First-principles data

Compound  Case  Theory  Remark  Result
bilayer of GaSe-type Ga2SeTe (Te-Ga-Ga-Se from the bottom) on ZrSe2 in AbC CbbC stacking  stacking listed bottom to top, anions in uppercase, layers strained to a common in-plane lattice constant  r2SCAN+rVV10  not checked against measurements; rough, as the gap is nearly or fully closed  energy relative to AbC AccA stacking 80.14 meV per unit cell; spacing of the atomic planes bounding the van der Waals gap 3.941 angstrom; out-of-plane potential difference (top minus bottom, in vacuum) -149.0 mV
bilayer of GaSe-type Ga2SeTe (Se-Ga-Ga-Te from the bottom) on SnSe2 in AbC CbbC stacking  stacking listed bottom to top, anions in uppercase, layers strained to a common in-plane lattice constant  rev-vdW-DF2  not checked against measurements; rough, as the gap is nearly or fully closed; sensitive to the choice of valence shells  energy relative to AbC AccA stacking 82.13 meV per unit cell; spacing of the atomic planes bounding the van der Waals gap 3.816 angstrom
an antiparallel bilayer of GaSe-type AlSe on HfSe2 with its upper layer shifted 5/12 of the cell's long diagonal from AbC CbbC stacking  sites lettered from the bottom, anions in capitals, strained to a common lattice, AbC AccA is at 1/3  r2SCAN+rVV10  not checked against measurements  energy relative to AbC AccA stacking 9.15 meV per unit cell; spacing of the atomic planes bounding the van der Waals gap 3.306 angstrom; out-of-plane potential difference (top minus bottom, in vacuum) 74.5 mV
bilayer of GaSe-type GaInSe2 (Se-Ga-In-Se from the bottom) on ZrSe2 midway between AbC AccA and AbC BaaB stacking  stacking listed bottom to top, anions in uppercase, layers strained to a common in-plane lattice constant  optB86b-vdW  not checked against measurements; sensitive to the choice of valence shells  energy relative to AbC AccA stacking 21.92 meV per unit cell; spacing of the atomic planes bounding the van der Waals gap 3.219 angstrom
a bilayer of GaSe-type GaInSe2 (Se-In-Ga-Se from the bottom) on SnSe2 midway between AbC AccA and AbC BaaB stacking  sites lettered from the bottom, anions in capitals, strained to a common lattice  DFT-LDA  not checked against measurements  energy relative to AbC AccA stacking 25.22 meV per unit cell; spacing of the atomic planes bounding the van der Waals gap 3.046 angstrom; out-of-plane potential difference (top minus bottom, in vacuum) 307.5 mV